Computed values

compound; method; remark; dissociation energy at 0 K [eV]
vapor-phase elimination of atomic H from HCOCl to give ClCO; PBE0-D3(BJ)//ωB97X-D3(BJ); not checked against measurements; 3.77
vapor-phase elimination of atomic Cl from CCl4 to give CCl3; PBE0-D3(BJ)//ωB97X-D3(BJ); not checked against measurements; 2.77